Computed values

Crystal & System & Method & Remark & Result \\
\hline
amorphous In-Ga-O with In:Ga = 1:2 & Ga atom (neighbours O at 1.84, 1.93, 1.93 and 1.95 Å; nearest metal Ga at 3.03 Å; 1.9 Å from the defect) at an O vacancy (charge +1; the missing O was bonded to 1 In and 2 Ga; nearest metals In at 1.9 Å, Ga at 1.9 Å, Ga at 2.3 Å, Ga at 3.1 Å and Ga at 3.7 Å) & HSE06 on r2SCAN geometries & a learned potential made the glass; this form is never the stable one in HSE06 & s-projected atomic spin population (PAW sphere) 0.045 electrons; spin-up minus spin-down p occupancy of the atom's PAW sphere 0.048 electrons; local d spin magnetization in the PAW sphere 0.012 electrons \\
amorphous In-Ga-Zn oxide (In:Ga:Zn = 2:1:2) & Zn atom (neighbours O at 1.93, 1.94 and 2.12 Å; nearest metal In at 2.98 Å; 1.89 Å from the defect) at an O vacancy (charge +1; the missing O was bonded to 2 In, 1 Ga and 1 Zn; nearest metals Ga at 1.8 Å, Zn at 1.9 Å, In at 2.7 Å, In at 2.8 Å and Zn at 3.3 Å) & LAK on r2SCAN geometries & a learned potential made the glass; this form is never the stable one in HSE06 & s-projected atomic spin population (PAW sphere) 0.050 electrons; spin-up minus spin-down p occupancy of the atom's PAW sphere 0.046 electrons; local d spin magnetization in the PAW sphere 0.004 electrons \\
amorphous InGaZnO4 (cooled at 270 K/ps) & In atom (neighbours O at 2.10, 2.11, 2.13 and 2.14 Å; nearest metal In at 3.12 Å; 2.18 Å from the defect) with the most spin in its sphere at an O vacancy (charge +1; the missing O was bonded to 2 In, 1 Ga and 1 Zn; nearest metals Ga at 1.9 Å, Zn at 2.0 Å, In at 2.2 Å, In at 2.3 Å and In at 3.7 Å) & HSE06 on r2SCAN geometries & a learned potential made the glass; it may ionize in a larger cell; this form is never the stable one in HSE06 & s-projected atomic spin population (PAW sphere) 0.058 electrons; spin-up minus spin-down p occupancy of the atom's PAW sphere 0.022 electrons; local d spin magnetization in the PAW sphere 0.006 electrons \\
amorphous In-Ga-Zn oxide (In:Ga:Zn = 1:2:1) & Zn atom (neighbours O at 1.91, 1.92 and 2.09 Å; nearest metal Zn at 2.92 Å; 1.76 Å from the defect) at an O vacancy (charge +1; the missing O was bonded to 1 Ga and 3 Zn; nearest metals Zn at 1.8 Å, Zn at 1.8 Å, Zn at 2.1 Å, Ga at 2.7 Å and In at 3.5 Å) & LAK on r2SCAN geometries & a learned potential made the glass; it may ionize in a larger cell; this form is never the stable one in HSE06 & s-projected atomic spin population (PAW sphere) 0.046 electrons; spin-up minus spin-down p occupancy of the atom's PAW sphere 0.044 electrons; local d spin magnetization in the PAW sphere 0.005 electrons \\
amorphous oxide with a metal composition of In:Ga:Zn = 1:1:4 & Zn atom (neighbours O at 1.96, 1.97, 1.99 and 2.06 Å; nearest metal Zn at 3.03 Å; 4.07 Å from the defect) at an O vacancy (charge +1; the missing O was bonded to 1 In, 1 Ga and 1 Zn; nearest metals In at 1.9 Å, Zn at 2.2 Å, Ga at 2.8 Å, Zn at 3.1 Å and Zn at 3.3 Å) & LAK on r2SCAN geometries & a learned potential made the glass; it may ionize in a larger cell; this form is never the stable one in HSE06 & s-projected atomic spin population (PAW sphere) 0.004 electrons; spin-up minus spin-down p occupancy of the atom's PAW sphere 0.002 electrons; local d spin magnetization in the PAW sphere -0.001 electrons \\
amorphous oxide with a metal composition of In:Ga:Zn = 1:1:2 & O atom (neighbours Ga at 1.89 Å (which has 4 O), Zn at 2.01 Å (5 O), Zn at 2.12 Å (5 O), In at 2.27 Å (6 O); 2.49 Å from the defect) at interstitial H (charge 0; as H on metal; nearest metals Zn at 1.7 Å, Zn at 2.3 Å, In at 2.7 Å, Ga at 2.7 Å and Zn at 3.0 Å) & DFT (r2SCAN) & a learned potential made the glass; this form is never the stable one in HSE06 & s-projected atomic spin population (PAW sphere) 0.004 electrons; spin-up minus spin-down p occupancy of the atom's PAW sphere 0.070 electrons \\
amorphous Ga-Zn-O with Ga:Zn = 1:5 & Zn atom (neighbours O at 1.89, 1.91, 1.99 and 2.05 Å; nearest metal Zn at 2.85 Å; 6.27 Å from the defect) at an O vacancy holding one H (charge 0; as H on metal; the missing O was bonded to 1 Ga and 3 Zn; nearest metals Ga at 1.7 Å, Zn at 2.2 Å, Zn at 2.3 Å, Zn at 2.7 Å and Zn at 3.3 Å) & LAK on r2SCAN geometries & a learned potential made the glass; it may ionize in a larger cell; this form is never the stable one in HSE06 & s-projected atomic spin population (PAW sphere) 0.003 electrons; spin-up minus spin-down p occupancy of the atom's PAW sphere 0.003 electrons; local d spin magnetization in the PAW sphere 0.002 electrons \\
amorphous Ga$_2$O$_3$ & Ga atom (neighbours O at 1.78, 1.85, 1.89, 1.91 and 2.32 Å; nearest metal Ga at 2.92 Å; 4.92 Å from the defect) at an O vacancy (charge +1; the missing O was bonded to 3 Ga; nearest metals Ga at 1.9 Å, Ga at 2.4 Å, Ga at 3.0 Å, Ga at 3.2 Å and Ga at 3.7 Å) & DFT (r2SCAN) & a learned potential made the glass; this form is never the stable one in HSE06 & s-projected atomic spin population (PAW sphere) 0.001 electrons; spin-up minus spin-down p occupancy of the atom's PAW sphere 0.001 electrons; local d spin magnetization in the PAW sphere 0.001 electrons \\
amorphous oxide with a metal composition of In:Ga:Zn = 2:1:1 & In atom (neighbours O at 2.09, 2.13, 2.15, 2.60 and 2.61 Å; nearest metal Zn at 3.04 Å; 2.01 Å from the defect) with the most spin in its sphere at an O vacancy (charge +1; the missing O was bonded to 2 In and 2 Zn; nearest metals Zn at 1.8 Å, Zn at 1.9 Å, In at 2.0 Å, In at 2.4 Å and Ga at 3.7 Å) & LAK on r2SCAN geometries & a learned potential made the glass; it may ionize in a larger cell; this form is never the stable one in HSE06 & s-projected atomic spin population (PAW sphere) 0.065 electrons; spin-up minus spin-down p occupancy of the atom's PAW sphere 0.038 electrons; local d spin magnetization in the PAW sphere 0.003 electrons \\
amorphous oxide with a metal composition of In:Ga:Zn = 2:1:3 & O atom (neighbours Ga at 1.93 Å (which has 5 O), Zn at 1.97 Å (4 O), Zn at 2.05 Å (4 O); 2.64 Å from the defect) at interstitial H (charge 0; as H on metal; nearest metals Zn at 1.7 Å, Zn at 1.7 Å, Zn at 2.6 Å, Zn at 2.8 Å and Zn at 3.1 Å) & DFT (r2SCAN) & a learned potential made the glass; this form is never the stable one in HSE06 & s-projected atomic spin population (PAW sphere) 0.003 electrons; spin-up minus spin-down p occupancy of the atom's PAW sphere 0.107 electrons \\
amorphous In-Zn-O with In:Zn = 1:1 & In atom (neighbours O at 2.09, 2.14, 2.14, 2.14 and 2.25 Å; nearest metal In at 2.92 Å; 4.5 Å from the defect) at an O vacancy (charge +1; the missing O was bonded to 3 In; nearest metals In at 1.9 Å, In at 2.1 Å, In at 2.7 Å, Zn at 3.0 Å and Zn at 3.3 Å) & LAK on r2SCAN geometries & a learned potential made the glass; this form is never the stable one in HSE06 & s-projected atomic spin population (PAW sphere) -0.001 electrons; spin-up minus spin-down p occupancy of the atom's PAW sphere -0.001 electrons; local d spin magnetization in the PAW sphere 0.000 electrons \\
amorphous Ga-Zn-O with Ga:Zn = 1:1 & Zn atom (neighbours O at 1.86, 1.92 and 1.97 Å; nearest metal Zn at 2.84 Å; 1.97 Å from the defect) at an O vacancy (charge +1; the missing O was bonded to 1 Ga and 3 Zn; nearest metals Zn at 1.9 Å, Zn at 2.0 Å, Zn at 2.1 Å, Ga at 2.1 Å and Ga at 3.2 Å) & HSE06 on r2SCAN geometries & a learned potential made the glass; this form is never the stable one in HSE06 & s-projected atomic spin population (PAW sphere) 0.011 electrons; spin-up minus spin-down p occupancy of the atom's PAW sphere 0.018 electrons; local d spin magnetization in the PAW sphere 0.010 electrons \\
amorphous oxide with a metal composition of In:Ga:Zn = 1:4:1 & O atom (neighbours Zn at 1.89 Å (which has 4 O), Ga at 2.03 Å (5 O), Ga at 2.29 Å (5 O); H at 0.995 Å; 1.0 Å from the defect) at interstitial H (charge 0; as a hydroxyl; nearest metals Ga at 2.1 Å, Ga at 2.4 Å, Zn at 2.4 Å, Ga at 2.6 Å and Ga at 3.3 Å) & LAK on r2SCAN geometries & a learned potential made the glass; it may ionize in a larger cell; this form is never the stable one in HSE06 & s-projected atomic spin population (PAW sphere) 0.008 electrons; spin-up minus spin-down p occupancy of the atom's PAW sphere 0.066 electrons \\
amorphous oxide with a metal composition of In:Ga:Zn = 5:1:6 & O atom (neighbours Zn at 1.88 Å (which has 4 O), Zn at 1.94 Å (4 O), Zn at 2.00 Å (4 O), In at 2.20 Å (6 O); 2.39 Å from the defect) at interstitial H (charge 0; as H on metal; nearest metals Zn at 1.7 Å, In at 2.3 Å, In at 2.5 Å, In at 3.1 Å and Zn at 3.2 Å) & DFT (r2SCAN) & a learned potential made the glass; the structure isn't a minimum in HSE06; this form is never the stable one in HSE06 & s-projected atomic spin population (PAW sphere) 0.004 electrons; spin-up minus spin-down p occupancy of the atom's PAW sphere 0.092 electrons \\
amorphous In-Zn-O with In:Zn = 2:1 & In atom (neighbours O at 2.05, 2.12, 2.15 and 2.35 Å; nearest metal In at 3.25 Å; 1.46 Å from the defect) with the most spin in its sphere at an O vacancy (charge +1; the missing O was bonded to 3 In; nearest metals In at 1.5 Å, In at 1.9 Å, In at 3.4 Å, Zn at 3.5 Å and In at 3.5 Å) & LAK on r2SCAN geometries & a learned potential made the glass; it may ionize in a larger cell; this form is never the stable one in HSE06 & s-projected atomic spin population (PAW sphere) 0.080 electrons; spin-up minus spin-down p occupancy of the atom's PAW sphere 0.078 electrons; local d spin magnetization in the PAW sphere 0.006 electrons \\
amorphous In-Zn oxide (In:Zn = 1:3) & In atom (neighbours O at 2.06, 2.20, 2.20, 2.22 and 2.24 Å; nearest metal Zn at 3.39 Å; 5.4 Å from the defect) at an O vacancy (charge +1; the missing O was bonded to 1 In and 3 Zn; nearest metals In at 1.9 Å, Zn at 2.2 Å, Zn at 2.5 Å, Zn at 2.5 Å and In at 3.3 Å) & DFT (r2SCAN) & a learned potential made the glass; it may ionize in a larger cell; this form is never the stable one in HSE06 & s-projected atomic spin population (PAW sphere) 0.004 electrons; spin-up minus spin-down p occupancy of the atom's PAW sphere 0.000 electrons; local d spin magnetization in the PAW sphere 0.000 electrons \\
amorphous In-Ga-O with In:Ga = 1:1 & In atom (neighbours O at 2.07, 2.10, 2.13, 2.19, 2.20 and 2.30 Å; nearest metal In at 3.17 Å; 2.67 Å from the defect) at interstitial H (charge 0; as H on metal; nearest metals Ga at 1.9 Å, Ga at 2.5 Å, In at 2.7 Å, Ga at 2.7 Å and In at 2.7 Å) & LAK on r2SCAN geometries & a learned potential made the glass; this form is never the stable one in HSE06 & s-projected atomic spin population (PAW sphere) -0.002 electrons; spin-up minus spin-down p occupancy of the atom's PAW sphere -0.002 electrons; local d spin magnetization in the PAW sphere 0.000 electrons \\
amorphous Ga-Zn-O with Ga:Zn = 5:1 & Ga atom (neighbours O at 1.89, 1.93, 1.94, 1.99 and 2.06 Å; nearest metal Zn at 2.69 Å; 3.8 Å from the defect) at an O vacancy (charge +1; the missing O was bonded to 3 Ga; nearest metals Ga at 1.6 Å, Ga at 1.7 Å, Ga at 2.6 Å, Ga at 3.3 Å and Ga at 3.4 Å) & HSE06 on r2SCAN geometries & a learned potential made the glass; the structure isn't a minimum in HSE06; this form is never the stable one in HSE06 & s-projected atomic spin population (PAW sphere) -0.001 electrons; spin-up minus spin-down p occupancy of the atom's PAW sphere -0.001 electrons; local d spin magnetization in the PAW sphere 0.000 electrons \\
amorphous In-Ga-Zn oxide (In:Ga:Zn = 1:3:6) & O atom (neighbours Zn at 1.87 Å (which has 4 O), Zn at 1.90 Å (3 O), Zn at 1.91 Å (4 O); 2.73 Å from the defect) at an O vacancy (charge +1; the missing O was bonded to 4 Zn; nearest metals Zn at 1.9 Å, Zn at 2.0 Å, Zn at 2.8 Å, Zn at 2.9 Å and Zn at 3.2 Å) & HSE06 on r2SCAN geometries & a learned potential made the glass; this form is never the stable one in HSE06 & s-projected atomic spin population (PAW sphere) 0.006 electrons; spin-up minus spin-down p occupancy of the atom's PAW sphere 0.066 electrons \\
amorphous oxide with a metal composition of In:Ga:Zn = 4:1:1 & In atom (neighbours O at 2.10, 2.12 and 2.17 Å; nearest metal Zn at 2.98 Å; 1.53 Å from the defect) with the most spin in its sphere at an O vacancy (charge +1; the missing O was bonded to 2 In and 1 Ga; nearest metals In at 1.5 Å, Ga at 2.6 Å, In at 2.7 Å, Zn at 3.2 Å and In at 4.7 Å) & DFT (r2SCAN) & a learned potential made the glass; this form is never the stable one in HSE06 & s-projected atomic spin population (PAW sphere) 0.198 electrons; spin-up minus spin-down p occupancy of the atom's PAW sphere 0.108 electrons; local d spin magnetization in the PAW sphere -0.006 electrons \\
amorphous In-Ga oxide (In:Ga = 1:5) & O atom (neighbours Ga at 1.89 Å (which has 5 O), Ga at 2.00 Å (6 O), In at 2.12 Å (4 O), Ga at 2.25 Å (6 O); 4.35 Å from the defect) at an O vacancy holding one H (charge 0; as H on metal; the missing O was bonded to 3 Ga; nearest metals Ga at 1.8 Å, Ga at 1.9 Å, Ga at 2.2 Å, Ga at 3.3 Å and In at 3.9 Å) & LAK on r2SCAN geometries & a learned potential made the glass; the structure isn't a minimum in HSE06; this form is never the stable one in HSE06 & s-projected atomic spin population (PAW sphere) 0.010 electrons; spin-up minus spin-down p occupancy of the atom's PAW sphere 0.093 electrons \\
amorphous Ga-Zn-O with Ga:Zn = 2:1 & Zn atom (neighbours O at 1.92, 1.97, 2.00 and 2.02 Å; nearest metal Zn at 3.08 Å; 4.44 Å from the defect) at an O vacancy (charge +1; the missing O was bonded to 2 Ga and 1 Zn; nearest metals Ga at 1.9 Å, Zn at 2.3 Å, Ga at 2.4 Å, Ga at 2.9 Å and Ga at 3.3 Å) & DFT (r2SCAN) & a learned potential made the glass; this form is never the stable one in HSE06 & s-projected atomic spin population (PAW sphere) 0.005 electrons; spin-up minus spin-down p occupancy of the atom's PAW sphere 0.003 electrons; local d spin magnetization in the PAW sphere 0.002 electrons \\
amorphous In-Ga-Zn oxide (In:Ga:Zn = 1:3:2) & Ga atom (neighbours O at 1.82, 1.92 and 1.95 Å; H at 1.95 Å; nearest metal Zn at 2.70 Å; 1.69 Å from the defect) with the most spin in its sphere at an O vacancy holding one H (charge 0; as H on metal; the missing O was bonded to 2 Ga and 1 Zn; nearest metals Ga at 1.7 Å, Zn at 1.9 Å, Ga at 1.9 Å, Ga at 2.9 Å and Zn at 3.5 Å) & HSE06 on r2SCAN geometries & a learned potential made the glass; this form is never the stable one in HSE06 & s-projected atomic spin population (PAW sphere) 0.122 electrons; spin-up minus spin-down p occupancy of the atom's PAW sphere 0.104 electrons; local d spin magnetization in the PAW sphere 0.010 electrons \\
amorphous oxide with a metal composition of In:Ga:Zn = 4:2:3 & O atom (neighbours Ga at 1.83 Å (which has 3 O), In at 2.11 Å (6 O), In at 2.14 Å (4 O); 2.7 Å from the defect) at an O vacancy holding one H (charge 0; as H on metal; the missing O was bonded to 1 In, 1 Ga and 2 Zn; nearest metals In at 1.7 Å, In at 2.2 Å, In at 2.3 Å, Zn at 2.9 Å and Ga at 3.4 Å) & DFT (r2SCAN) & a learned potential made the glass; this form is never the stable one in HSE06 & s-projected atomic spin population (PAW sphere) 0.004 electrons; spin-up minus spin-down p occupancy of the atom's PAW sphere 0.036 electrons \\
amorphous oxide with a metal composition of In:Ga:Zn = 10:1:1 & Ga atom (neighbours O at 1.81, 1.85, 1.85 and 1.92 Å; nearest metal Zn at 2.75 Å; 3.08 Å from the defect) at interstitial H (charge 0; as H on metal; nearest metals Zn at 1.8 Å, In at 2.4 Å, Ga at 2.7 Å, In at 3.0 Å and Ga at 3.1 Å) & DFT (r2SCAN) & a learned potential made the glass; this form is never the stable one in HSE06 & s-projected atomic spin population (PAW sphere) -0.002 electrons; spin-up minus spin-down p occupancy of the atom's PAW sphere -0.002 electrons; local d spin magnetization in the PAW sphere 0.001 electrons \\
amorphous Ga-Zn-O with Ga:Zn = 1:2 & Ga atom (neighbours O at 1.87, 1.88, 2.08 and 2.09 Å; nearest metal Zn at 2.85 Å; 1.94 Å from the defect) with the most spin in its sphere at an O vacancy (charge +1; the missing O was bonded to 1 Ga and 3 Zn; nearest metals Ga at 1.9 Å, Zn at 2.2 Å, Zn at 2.3 Å, Zn at 2.5 Å and Zn at 3.5 Å) & LAK on r2SCAN geometries & a learned potential made the glass; it may ionize in a larger cell; this form is never the stable one in HSE06 & s-projected atomic spin population (PAW sphere) 0.131 electrons; spin-up minus spin-down p occupancy of the atom's PAW sphere 0.086 electrons; local d spin magnetization in the PAW sphere 0.000 electrons \\
amorphous oxide with a metal composition of In:Ga:Zn = 3:1:2 & Zn atom (neighbours O at 1.97, 1.99, 2.00 and 2.25 Å; H at 1.75 Å; nearest metal Zn at 2.89 Å; 1.75 Å from the defect) at interstitial H (charge 0; as H on metal; nearest metals Zn at 1.7 Å, Zn at 1.9 Å, In at 2.7 Å, Ga at 3.1 Å and In at 3.3 Å) & HSE06 on r2SCAN geometries & a learned potential made the glass; the structure isn't a minimum in HSE06; this form is never the stable one in HSE06 & s-projected atomic spin population (PAW sphere) -0.004 electrons; spin-up minus spin-down p occupancy of the atom's PAW sphere 0.010 electrons; local d spin magnetization in the PAW sphere 0.047 electrons \\
amorphous In-Zn-O with In:Zn = 1:5 & Zn atom (neighbours O at 1.89, 1.92 and 1.96 Å; nearest metal Zn at 2.75 Å; 1.67 Å from the defect) at an O vacancy (charge +1; the missing O was bonded to 1 In and 3 Zn; nearest metals Zn at 1.3 Å, Zn at 1.7 Å, Zn at 2.3 Å, In at 2.6 Å and Zn at 3.3 Å) & LAK on r2SCAN geometries & a learned potential made the glass; it may ionize in a larger cell; this form is never the stable one in HSE06 & s-projected atomic spin population (PAW sphere) 0.045 electrons; spin-up minus spin-down p occupancy of the atom's PAW sphere 0.054 electrons; local d spin magnetization in the PAW sphere 0.008 electrons \\
amorphous oxide with a metal composition of In:Ga:Zn = 2:3:1 & O atom (neighbours Zn at 1.92 Å (which has 4 O), Ga at 2.12 Å (4 O), In at 2.15 Å (6 O), In at 2.25 Å (6 O); 2.8 Å from the defect) at an O vacancy (charge +1; the missing O was bonded to 1 In and 2 Ga; nearest metals Ga at 1.9 Å, In at 2.6 Å, Ga at 2.8 Å, In at 3.2 Å and Ga at 3.5 Å) & LAK on r2SCAN geometries & a learned potential made the glass; it may ionize in a larger cell; this form is never the stable one in HSE06 & s-projected atomic spin population (PAW sphere) 0.009 electrons; spin-up minus spin-down p occupancy of the atom's PAW sphere 0.029 electrons \\
amorphous oxide with a metal composition of In:Ga:Zn = 5:1:3 & O atom (neighbours Zn at 1.98 Å (which has 4 O), In at 2.18 Å (5 O), In at 2.23 Å (6 O), In at 2.29 Å (5 O); 2.73 Å from the defect) at an O vacancy holding one H (charge 0; as H on metal; the missing O was bonded to 2 In, 1 Ga and 1 Zn; nearest metals In at 2.0 Å, In at 2.0 Å, In at 2.6 Å, In at 3.3 Å and Ga at 3.5 Å) & HSE06 on r2SCAN geometries & a learned potential made the glass; the structure isn't a minimum in HSE06; it may ionize in a larger cell; this form is never the stable one in HSE06 & s-projected atomic spin population (PAW sphere) 0.013 electrons; spin-up minus spin-down p occupancy of the atom's PAW sphere 0.050 electrons \\
amorphous In-Ga-O with In:Ga = 2:1 & In atom (neighbours O at 2.09, 2.12, 2.16, 2.23 and 2.24 Å; nearest metal Ga at 3.16 Å; 4.3 Å from the defect) at an O vacancy (charge +1; the missing O was bonded to 1 In and 2 Ga; nearest metals Ga at 1.8 Å, Ga at 2.1 Å, In at 2.3 Å, In at 3.1 Å and In at 3.5 Å) & DFT (r2SCAN) & a learned potential made the glass; it may ionize in a larger cell; this form is never the stable one in HSE06 & s-projected atomic spin population (PAW sphere) 0.004 electrons; spin-up minus spin-down p occupancy of the atom's PAW sphere 0.000 electrons; local d spin magnetization in the PAW sphere 0.000 electrons \\